Relaxed structures from a DFT study of an O vacancy near the interface of amorphous Al2O3 on ZnO(11-20)

They can include metastable forms and reference structures, such as a clean host or a free molecule. Learned potentials proposed many of the starting structures, and made any amorphous part.

A periodic cell (Al50O138Zn64), relaxed in r2SCAN:
252
Lattice="11.2082 0 0 0 10.4233 0 0 0 24.4161" pbc="T T T"
Zn 7.499 2.725 0.238
O 9.576 1.714 0.576
Zn 3.83 5.179 0.599
O 3.886 7.199 0.611
O 7.454 9.899 0.556
Zn 9.466 10.175 0.584
O 7.527 4.637 0.685
Zn 7.534 7.824 0.724
Zn 1.847 2.608 0.804
O 1.847 4.615 0.766
O 9.426 7.283 0.826
Zn 1.962 7.91 0.818
O 1.937 9.814 0.792
Zn 3.707 -0.001 0.94
O 3.745 2.009 0.885
Zn 9.293 5.247 0.945
O 6.705 2.066 2.17
Zn 10.298 2.504 2.24
Zn 6.693 0.109 2.281
O 4.698 4.63 2.291
Zn 6.599 5.187 2.252
O 6.643 7.191 2.325
Zn 4.785 7.809 2.309
O 10.329 9.774 2.323
Zn 0.987 10.402 2.346
O 0.99 1.966 2.395
Zn 4.854 2.663 2.398
O 10.379 4.504 2.37
Zn 10.425 7.817 2.428
O 4.845 9.794 2.367
Zn 1.009 5.217 2.478
O 1.067 7.173 2.454
Zn 7.584 2.611 3.843
O 9.446 1.958 3.928
O 7.557 4.586 3.907
O 3.873 7.194 3.943
Zn 7.59 7.802 3.937
O 7.583 9.786 3.88
O 3.877 1.97 3.96
Zn 1.995 2.566 3.982
O 1.996 4.546 4.013
Zn 3.847 5.216 3.958
Zn 9.432 5.159 3.995
O 9.451 7.142 3.997
Zn 2.011 7.834 4.036
O 1.991 9.805 3.975
Zn 3.867 10.412 3.973
Zn 9.449 10.404 3.962
O 6.695 1.954 5.504
Zn 10.41 2.561 5.539
Zn 6.672 5.191 5.542
Zn 6.69 10.396 5.531
O 1.073 1.946 5.608
Zn 4.829 2.588 5.568
O 10.41 4.539 5.585
O 4.802 4.567 5.56
Zn 1.065 5.176 5.631
O 1.075 7.155 5.635
O 6.684 7.17 5.578
Zn 4.819 7.795 5.567
Zn 10.411 7.775 5.593
O 4.822 9.769 5.563
O 10.403 9.757 5.567
Zn 1.061 10.393 5.6
Zn 7.647 2.549 7.123
O 7.63 4.529 7.132
O 7.636 9.744 7.135
O 3.904 1.941 7.18
O 9.514 1.918 7.182
Zn 2.033 2.562 7.214
O 2.023 4.539 7.228
Zn 9.5 5.145 7.226
Zn 3.886 5.172 7.193
O 3.899 7.15 7.19
O 9.497 7.126 7.214
Zn 2.029 7.774 7.243
Zn 7.634 7.769 7.195
O 2.023 9.751 7.195
Zn 3.89 10.385 7.177
Zn 9.503 10.362 7.222
Zn 6.709 5.151 8.747
O 6.748 1.906 8.765
Zn 10.468 2.513 8.796
Zn 4.887 2.556 8.769
O 4.839 4.535 8.802
O 10.452 4.492 8.826
O 6.724 7.128 8.842
Zn 10.464 7.744 8.806
Zn 4.856 7.769 8.794
O 4.857 9.742 8.763
O 10.451 9.721 8.834
Zn 6.732 10.347 8.78
Zn 1.1 10.373 8.823
O 1.142 1.931 8.861
Zn 1.107 5.129 8.87
O 1.123 7.114 8.875
Zn 7.73 2.504 10.35
O 7.672 4.483 10.306
O 7.702 9.675 10.343
O 9.587 1.823 10.429
O 3.99 1.936 10.393
Zn 3.917 5.137 10.429
O 3.956 7.117 10.419
O 9.56 7.064 10.413
Zn 7.697 7.71 10.446
O 2.052 9.712 10.392
Zn 3.904 10.376 10.361
Zn 2.12 2.545 10.468
O 2.044 4.535 10.49
Zn 9.547 5.07 10.486
Zn 2.088 7.746 10.459
Zn 9.578 10.25 10.541
O 4.941 9.739 11.91
O 6.806 1.831 12.021
Zn 10.645 2.365 11.991
Zn 6.815 5.084 11.982
Zn 4.886 7.749 12.042
Zn 6.83 10.226 12.048
O 1.321 1.791 12.13
Zn 4.903 2.499 12.055
O 10.537 4.342 12.066
O 4.913 4.519 12.073
Zn 10.477 7.612 12.065
Zn 1.212 10.24 12.135
Zn 1.166 5.098 12.225
O 6.738 7.068 12.217
O 1.234 7.162 12.233
O 10.54 9.599 12.189
O 8.02 4.129 13.112
O 9.231 6.508 13.18
O 8.095 9.264 13.159
O 2.683 9.422 13.2
O 9.324 1.536 13.406
O 3.752 1.614 13.37
Al 7.773 2.445 13.408
O 2.49 4.177 13.383
O 3.779 6.791 13.394
Al 4.176 10.328 13.499
Al 9.67 4.825 13.629
Al 4.028 5.033 13.588
Al 7.866 7.566 13.554
Al 2.314 7.768 13.574
Al 2.194 2.404 13.726
Al 9.612 9.952 13.885
O 0.232 5.55 14.329
O 0.595 2.88 14.354
O 5.558 9.984 14.456
O 11.121 0.274 14.598
O 6.815 2.009 14.812
Al 10.412 1.959 14.838
O 4.939 4.226 14.848
O 9.972 8.347 14.801
O 9.531 3.718 15.066
Al 11.173 7.076 15.135
O 1.39 8.127 15.087
Al 1.306 4.354 15.291
O 7.544 7.354 15.312
Al 6.805 0.28 15.386
O 8.572 10.39 15.506
O 2.455 0.372 15.734
O 2.768 5.561 15.692
Al 1.012 9.869 15.704
O 2.523 3.004 15.802
Al 6.178 3.239 15.933
Al 9.007 7.84 16.242
Al 3.805 4.157 16.261
O 6.875 4.888 16.254
O 4.993 7.723 16.338
Al 6.344 6.566 16.415
O 10.145 1.841 16.604
O 10.321 6.682 16.626
Al 9.98 3.602 16.771
Al 3.181 1.522 16.868
O 4.681 2.675 16.907
O 0.368 4.398 16.853
Al 3.463 6.749 16.981
O 6.354 0.094 17.077
Al 9.459 0.211 17.089
O 11.113 9.76 17.201
O 7.286 2.782 17.347
O 4.536 5.366 17.493
Al 5.04 9.141 17.637
O 1.758 6.823 17.73
O 8.738 8.829 17.654
O 3.957 0.084 17.878
Al 7.431 4.593 17.915
Al 0.206 5.92 17.969
O 7.22 6.625 18.001
O 9.2 4.452 18.14
Al 7.02 1.31 18.235
O 3.904 7.899 18.429
O 2.166 1.626 18.459
O 8.669 0.765 18.625
Al 7.621 8.138 18.839
Al 11.134 9.059 18.849
O 2.805 4.167 18.962
Al 4.522 4.557 19.096
O 10.732 7.327 19.109
Al 2.849 0.162 19.217
Al 1.334 3.065 19.158
O 6.279 4.228 19.25
Al 2.377 7.658 19.16
O 6.17 9.129 19.165
O 1.657 9.258 19.311
O 10.868 2.397 19.403
O 0.382 4.755 19.388
Al 9.966 3.964 19.738
O 6.274 1.537 19.921
Al 9.667 1.281 20.099
O 10.391 9.964 20.175
O 8.622 2.819 20.319
Al 5.746 10.315 20.441
O 2.19 6.638 20.499
O 8.261 7.824 20.452
Al 6.954 3.222 20.569
Al 9.877 6.965 20.63
Al 2.375 4.806 20.73
O 3.945 10.305 20.68
O 1.776 3.043 20.932
O 4.235 4.797 20.854
O 9.484 5.255 20.899
O 11.078 7.683 21.761
O 6.76 9.763 21.816
O 6.848 4.507 21.858
Al 10.875 9.912 21.939
O 1.373 0.136 22.022
O 10.109 1.159 21.971
Al 1.606 7.093 22.148
Al 7.422 8.03 22.055
Al 1.633 1.935 22.238
Al 5.206 5.186 22.296
O 1.801 5.277 22.389
Al 3.141 10.079 22.357
Al 8.642 4.964 22.498
O 2.916 8.262 22.539
O 8.596 6.858 22.723
O 3.28 1.51 22.761
O 8.761 3.308 23.087
Al 10.08 2.25 23.37
Al 4.527 7.736 23.393
O 10.089 9.223 23.41
O 0.643 2.704 23.531
O 6.38 8.064 23.542
O 6.111 1.54 23.646
O 4.589 4.064 23.567
O 10.287 5.307 23.608
Al 10.237 7.373 23.567
O 4.533 9.726 23.592
Al 6.309 10.151 23.578
Al 4.525 2.321 23.718
Al 0.828 5.101 23.803
O 0.853 6.998 23.934

A periodic cell (Al50O138Zn64, charge +2), relaxed in r2SCAN:
252
Lattice="11.2082 0 0 0 10.4233 0 0 0 24.4161" pbc="T T T"
O 7.394 9.657 0.332
Zn 7.595 2.872 0.371
O 9.539 1.819 0.526
O 3.901 7.302 0.594
Zn 7.665 7.665 0.588
Zn 9.488 10.245 0.554
O 7.678 4.795 0.749
O 1.9 4.715 0.814
Zn 3.851 5.308 0.783
O 1.956 9.857 0.766
O 3.75 2.047 0.937
Zn 1.903 2.745 0.89
O 9.607 7.416 0.854
Zn 1.937 7.959 0.894
Zn 3.683 0.077 1.025
Zn 9.428 5.416 1.119
Zn 6.743 0.105 2.2
O 6.773 2.075 2.211
O 6.702 7.234 2.208
Zn 1.011 0.029 2.349
Zn 10.317 2.531 2.265
Zn 6.655 5.226 2.309
Zn 4.864 7.866 2.34
O 4.891 9.838 2.337
O 10.33 9.885 2.293
O 1.01 2.007 2.39
O 10.454 4.521 2.441
O 4.774 4.647 2.373
Zn 4.925 2.679 2.493
O 1.1 7.229 2.502
Zn 10.484 7.943 2.523
Zn 1.05 5.281 2.553
O 7.602 9.8 3.81
O 9.48 1.985 3.938
Zn 7.623 2.629 3.906
O 7.603 4.605 3.932
O 3.923 7.218 3.919
Zn 7.617 7.818 3.9
O 2.021 9.834 3.948
Zn 3.9 0.006 3.995
Zn 9.456 0.018 3.987
O 3.899 1.979 3.979
Zn 2.019 2.587 4.014
O 2.048 4.564 4.038
Zn 3.89 5.24 4.034
O 9.477 7.163 3.992
Zn 9.469 5.178 4.068
Zn 2.068 7.867 4.092
O 6.714 1.942 5.513
O 6.718 7.178 5.528
O 4.851 9.763 5.549
O 10.423 9.756 5.548
Zn 6.72 10.386 5.511
O 1.095 1.944 5.605
Zn 4.856 2.586 5.61
Zn 10.439 2.568 5.573
O 10.449 4.543 5.62
O 4.845 4.562 5.593
Zn 6.706 5.198 5.578
O 1.101 7.161 5.636
Zn 4.854 7.794 5.59
Zn 10.433 7.776 5.623
Zn 1.08 10.395 5.603
Zn 1.098 5.182 5.668
Zn 7.664 2.533 7.146
O 7.656 4.512 7.143
O 7.653 9.728 7.107
O 3.915 1.92 7.183
O 9.528 1.9 7.18
Zn 2.05 2.547 7.231
O 2.049 4.523 7.239
Zn 3.906 5.16 7.226
O 3.916 7.136 7.178
O 9.51 7.113 7.212
Zn 7.648 7.756 7.188
O 2.04 9.738 7.179
Zn 9.517 10.346 7.226
Zn 3.908 10.369 7.178
Zn 9.518 5.134 7.266
Zn 2.048 7.764 7.268
O 4.87 9.712 8.747
O 1.143 1.901 8.848
O 6.754 1.874 8.761
Zn 4.898 2.528 8.782
Zn 10.473 2.488 8.808
O 4.861 4.506 8.808
O 10.465 4.466 8.844
Zn 6.727 5.126 8.765
O 6.734 7.104 8.819
Zn 4.867 7.743 8.803
Zn 10.469 7.722 8.822
O 10.456 9.696 8.827
Zn 1.104 10.347 8.816
Zn 6.745 10.316 8.77
Zn 1.114 5.11 8.878
O 1.128 7.092 8.871
O 7.689 4.449 10.314
O 7.703 9.641 10.334
Zn 3.898 10.343 10.339
O 9.581 1.788 10.423
O 3.982 1.901 10.384
Zn 7.727 2.47 10.352
Zn 3.921 5.104 10.425
O 9.56 7.034 10.416
O 3.955 7.084 10.412
Zn 7.696 7.677 10.44
O 2.048 9.676 10.379
Zn 2.118 2.521 10.452
O 2.05 4.506 10.483
Zn 9.558 5.041 10.507
Zn 2.088 7.712 10.468
Zn 9.576 10.218 10.539
O 4.926 9.704 11.883
O 6.802 1.794 12.018
Zn 10.618 2.343 11.985
Zn 4.899 2.457 12.044
O 4.936 4.477 12.048
Zn 6.834 5.049 11.989
Zn 4.885 7.717 12.038
Zn 6.817 10.184 12.034
O 1.293 1.765 12.102
O 10.535 4.317 12.092
Zn 10.47 7.58 12.071
Zn 1.203 10.208 12.116
Zn 1.163 5.065 12.22
O 6.739 7.035 12.205
O 1.221 7.118 12.239
O 10.533 9.569 12.192
O 8.02 4.097 13.144
O 9.233 6.482 13.205
O 8.083 9.238 13.171
O 2.661 9.386 13.187
O 2.506 4.143 13.332
O 9.325 1.518 13.414
O 3.727 1.582 13.356
Al 7.763 2.408 13.403
O 3.775 6.752 13.388
Al 4.038 4.992 13.538
Al 7.851 7.532 13.55
Al 4.152 10.295 13.467
Al 2.168 2.397 13.646
Al 2.311 7.728 13.568
Al 9.669 4.796 13.663
Al 9.616 9.926 13.877
O 0.604 2.855 14.366
O 0.218 5.496 14.388
O 5.539 9.933 14.407
O 11.119 0.252 14.611
Al 10.411 1.946 14.845
O 6.805 1.959 14.808
O 4.921 4.213 14.834
O 9.97 8.324 14.819
O 9.542 3.7 15.115
Al 11.166 7.048 15.135
O 1.39 8.091 15.087
Al 6.805 0.204 15.315
O 7.512 7.31 15.31
Al 1.264 4.299 15.365
O 8.572 10.357 15.491
O 2.704 5.526 15.715
Al 1.026 9.836 15.689
O 2.484 0.305 15.754
O 2.504 2.983 15.837
Al 6.17 3.206 15.914
Al 3.789 4.147 16.24
Al 8.978 7.793 16.224
O 6.853 4.844 16.256
O 4.954 7.702 16.303
Al 6.288 6.516 16.399
O 10.138 1.804 16.608
O 10.295 6.636 16.625
Al 3.19 1.516 16.823
Al 9.913 3.55 16.838
O 4.683 2.67 16.894
Al 3.41 6.747 16.936
Al 9.485 0.162 17.039
O 0.352 4.302 17
O 6.358 10.394 17.008
O 11.126 9.75 17.214
O 7.295 2.743 17.351
O 4.533 5.392 17.449
O 8.708 8.773 17.642
Al 5.018 9.112 17.581
O 1.699 6.857 17.706
O 3.997 0.102 17.892
Al 7.356 4.578 17.937
Al 0.153 5.962 17.963
O 7.159 6.564 18.007
Al 7.052 1.191 18.103
O 9.135 4.494 18.178
O 2.137 1.633 18.401
O 3.854 7.911 18.384
O 8.704 0.704 18.587
O 2.675 4.235 18.777
Al 7.595 8.068 18.812
Al 1.249 3.09 18.947
Al 11.137 9.153 18.886
Al 4.417 4.59 19.033
O 10.71 7.432 19.101
Al 2.327 7.727 19.101
Al 2.854 0.221 19.175
O 6.13 9.013 19.164
O 10.769 2.515 19.282
O 6.176 4.193 19.269
O 1.661 9.337 19.359
O 0.296 4.913 19.499
O 6.275 1.329 19.708
Al 9.854 4.029 19.777
Al 9.642 1.356 20.023
O 8.528 2.816 20.299
O 10.473 10.091 20.258
Al 6.778 2.921 20.401
Al 5.734 10.227 20.382
Al 2.043 4.928 20.489
O 2.047 6.758 20.456
O 8.233 7.786 20.461
Al 9.882 6.998 20.579
O 3.944 4.94 20.731
O 3.936 10.378 20.689
O 1.638 3.12 20.761
O 9.364 5.331 20.988
O 5.89 3.152 21.817
O 11.001 7.554 21.822
O 6.73 9.774 21.863
O 10.165 1.391 21.966
Al 7.276 7.965 21.971
Al 10.963 10.232 21.999
Al 4.441 4.006 22.062
Al 1.552 7.083 22.132
O 1.525 0.426 22.166
Al 1.712 2.264 22.231
Al 3.121 10.033 22.244
O 1.783 5.276 22.319
O 2.883 8.283 22.473
O 3.443 2.381 22.624
Al 8.903 5.187 22.719
O 5.818 7.434 22.747
O 8.461 7.006 22.969
O 8.686 3.504 23.054
Al 10.048 2.466 23.353
Al 4.362 7.981 23.447
O 10.308 9.38 23.416
O 0.631 2.991 23.524
O 4.521 9.867 23.511
Al 6.318 10.373 23.521
Al 10.379 7.533 23.602
O 10.366 5.42 23.703
O 4.642 4.289 23.795
Al 0.898 5.066 23.799
Al 4.682 2.506 23.928
O 0.965 7.039 23.925
O 6.181 1.609 23.989

A periodic cell (Al50O138Zn64, charge +1, net moment 1 μB), relaxed in r2SCAN:
252
Lattice="11.2082 0 0 0 10.4233 0 0 0 24.4161" pbc="T T T"
Zn 7.564 2.802 0.328
O 7.348 9.688 0.349
O 3.882 7.181 0.531
O 9.537 1.674 0.59
O 7.543 4.763 0.623
Zn 7.662 7.696 0.648
Zn 9.478 10.143 0.602
Zn 3.764 5.178 0.705
O 1.982 9.85 0.736
Zn 1.832 2.66 0.832
O 1.817 4.654 0.774
O 3.771 2.116 0.864
O 9.545 7.315 0.877
Zn 1.913 7.952 0.879
Zn 3.694 0.126 1.01
Zn 9.331 5.288 1.007
O 6.75 2.023 2.074
Zn 6.715 0.047 2.217
O 6.657 7.215 2.208
Zn 10.312 2.47 2.261
O 4.729 4.63 2.298
Zn 6.615 5.208 2.251
Zn 4.804 7.826 2.3
O 4.856 9.803 2.326
O 10.35 9.782 2.318
Zn 1.012 10.399 2.34
O 1.008 1.955 2.386
Zn 4.91 2.667 2.425
O 10.394 4.474 2.367
Zn 1.002 5.218 2.533
O 1.106 7.171 2.477
Zn 10.474 7.839 2.519
Zn 7.592 2.575 3.824
O 7.595 9.761 3.808
O 9.449 1.935 3.923
O 3.907 1.951 3.932
O 7.561 4.554 3.863
O 3.909 7.182 3.906
Zn 7.597 7.778 3.9
O 2.017 9.79 3.942
Zn 2.023 2.549 3.99
O 2.023 4.526 4.014
Zn 9.437 5.125 4.021
Zn 3.869 5.205 3.99
O 9.452 7.107 4
Zn 3.891 10.396 3.99
Zn 9.458 10.388 3.979
Zn 2.053 7.823 4.078
O 6.707 1.919 5.465
Zn 10.424 2.532 5.542
Zn 6.693 5.158 5.533
O 6.706 7.138 5.53
O 4.846 9.737 5.548
Zn 6.714 10.361 5.502
O 1.085 1.914 5.583
Zn 4.846 2.561 5.571
O 4.823 4.538 5.563
O 10.428 4.509 5.584
Zn 1.082 5.148 5.647
O 1.091 7.127 5.633
Zn 10.421 7.741 5.61
Zn 4.843 7.764 5.569
O 10.421 9.72 5.551
Zn 1.077 10.363 5.59
Zn 7.651 2.514 7.104
O 7.642 4.494 7.119
O 7.649 9.71 7.105
O 3.915 1.909 7.166
O 9.516 1.882 7.163
Zn 2.046 2.533 7.189
O 2.041 4.509 7.231
Zn 3.904 5.144 7.205
Zn 9.511 5.112 7.233
O 3.917 7.121 7.178
O 9.506 7.09 7.215
Zn 2.047 7.745 7.249
Zn 7.643 7.734 7.173
O 2.042 9.721 7.175
Zn 9.516 10.328 7.213
Zn 3.91 10.353 7.172
O 6.75 1.876 8.745
Zn 6.723 5.123 8.741
O 1.137 1.897 8.818
Zn 4.895 2.533 8.757
Zn 10.465 2.487 8.772
O 4.852 4.51 8.812
O 10.465 4.464 8.83
O 6.739 7.1 8.823
Zn 4.872 7.742 8.789
Zn 10.475 7.715 8.804
O 4.871 9.715 8.759
O 10.465 9.691 8.822
Zn 1.115 10.339 8.803
Zn 6.747 10.316 8.755
Zn 1.117 5.112 8.867
O 1.137 7.093 8.876
Zn 7.709 2.489 10.334
O 7.681 4.468 10.313
O 7.703 9.648 10.332
O 9.558 1.795 10.393
O 3.996 1.926 10.39
Zn 2.132 2.551 10.371
Zn 3.938 5.123 10.441
O 9.574 7.046 10.418
O 3.978 7.102 10.423
Zn 7.706 7.682 10.429
O 2.074 9.691 10.378
Zn 3.925 10.362 10.354
O 2.056 4.531 10.493
Zn 9.558 5.054 10.482
Zn 2.111 7.724 10.454
Zn 9.577 10.224 10.512
Zn 10.586 2.358 11.932
O 4.947 9.735 11.923
O 1.264 1.787 12.015
O 6.816 1.822 12.034
Zn 4.919 2.505 12.044
Zn 6.836 5.076 11.992
Zn 4.91 7.739 12.041
Zn 6.841 10.214 12.028
O 10.554 4.326 12.075
O 4.934 4.519 12.094
Zn 10.492 7.61 12.059
Zn 1.219 10.211 12.095
Zn 1.175 5.118 12.227
O 6.763 7.064 12.225
O 1.25 7.169 12.247
O 10.546 9.602 12.173
O 8.037 4.118 13.132
O 9.254 6.501 13.191
O 8.101 9.281 13.175
O 2.67 9.444 13.225
O 3.713 1.615 13.337
O 9.355 1.528 13.423
Al 7.793 2.43 13.415
O 2.52 4.168 13.353
O 3.8 6.799 13.401
Al 2.146 2.42 13.471
Al 4.176 10.336 13.496
Al 9.69 4.82 13.631
Al 4.04 5.037 13.614
Al 7.894 7.571 13.551
Al 2.335 7.775 13.587
Al 9.648 9.962 13.86
O 0.267 5.52 14.348
O 0.708 2.834 14.401
O 5.533 10.001 14.488
O 11.151 0.276 14.608
O 6.869 1.984 14.841
Al 10.472 1.966 14.843
O 10.02 8.355 14.751
O 4.941 4.189 14.862
O 9.587 3.702 15.058
Al 11.193 7.064 15.118
O 1.416 8.119 15.108
O 7.581 7.381 15.324
Al 6.819 0.248 15.394
Al 1.333 4.32 15.364
O 8.588 10.318 15.543
O 2.814 5.568 15.665
Al 1.041 9.868 15.716
O 2.479 0.346 15.879
Al 6.194 3.22 15.934
O 2.469 3.084 16.128
Al 9.05 7.946 16.207
Al 3.838 4.155 16.299
O 6.879 4.881 16.259
Al 6.386 6.576 16.404
O 5.021 7.721 16.357
O 10.146 1.853 16.61
O 10.325 6.735 16.618
Al 9.951 3.612 16.786
Al 3.181 1.567 16.943
O 4.732 2.653 16.911
O 0.321 4.43 16.884
Al 3.47 6.754 16.963
O 6.38 0.059 17.1
Al 9.473 0.24 17.096
O 11.099 9.77 17.205
O 7.3 2.785 17.382
O 4.527 5.372 17.523
Al 5.038 9.15 17.64
O 1.762 6.808 17.725
O 8.744 8.809 17.702
Al 7.404 4.596 17.937
Al 0.187 5.944 17.949
O 4.024 0.128 17.988
O 7.177 6.581 18.038
Al 7.02 1.297 18.242
O 9.178 4.467 18.177
O 3.885 7.919 18.423
O 8.681 0.78 18.636
O 2.19 1.656 18.573
Al 7.615 8.091 18.833
Al 11.121 9.095 18.851
O 2.814 4.226 19.067
Al 4.522 4.638 19.137
O 10.742 7.361 19.1
Al 2.353 7.675 19.137
Al 1.344 3.114 19.201
O 6.171 9.078 19.206
Al 2.846 0.171 19.255
O 6.252 4.199 19.294
O 1.644 9.278 19.323
O 10.881 2.438 19.445
O 0.355 4.817 19.425
Al 9.957 4.002 19.775
O 6.317 1.48 19.984
Al 9.673 1.31 20.095
O 10.384 9.982 20.201
O 8.637 2.833 20.351
Al 5.716 10.264 20.444
O 2.141 6.712 20.523
O 8.216 7.709 20.467
Al 6.971 3.188 20.577
Al 9.888 6.949 20.571
O 3.935 10.313 20.736
Al 2.367 4.89 20.763
O 4.255 5.021 20.889
O 1.762 3.139 20.992
O 9.44 5.291 20.981
O 10.98 7.636 21.792
O 6.889 4.497 21.862
Al 7.184 7.826 21.926
O 6.634 9.579 21.908
O 1.349 0.223 22.029
O 10.066 1.192 21.989
Al 10.848 9.987 21.957
Al 1.525 7.14 22.152
Al 1.609 2.015 22.266
Al 5.33 5.2 22.253
O 1.824 5.35 22.433
Al 3.093 10.177 22.361
O 5.582 7.029 22.517
O 2.822 8.353 22.525
Al 8.623 4.995 22.603
O 3.277 1.579 22.783
O 8.298 6.949 22.992
O 8.771 3.337 23.161
Al 10.064 2.249 23.404
Al 4.291 7.941 23.418
O 10.153 9.261 23.437
O 6.092 1.684 23.542
Al 6.301 10.368 23.512
O 0.608 2.758 23.558
O 4.598 4.239 23.553
O 10.25 5.418 23.586
Al 10.243 7.428 23.595
O 4.608 9.714 23.596
Al 4.51 2.474 23.7
Al 0.802 5.16 23.817
O 0.855 7.054 23.943
